First-principles data

ωB97X-D3(BJ) run on gaseous ZnF2⁺, doublet, cation of: zinc difluoride finished: central atom–ligand distance d(Zn–F) = 1.760 Å, F–Zn–F valence angle = 180 degrees